Calculations on Zn diffusion along the Σ17 (410)[001] symmetric tilt grain boundary in fcc Cu with RPBE (remark: the same calculation in r2SCAN missed its lab check) yield a Zn–V pair migration energy along [001] (Cu sites) of 0.59 eV, a Zn–V pair migration energy along [1-40] (Cu sites) of 0.77 eV and a migration energy of the Zn interstitial or interstitialcy along [001] of 0.29 eV.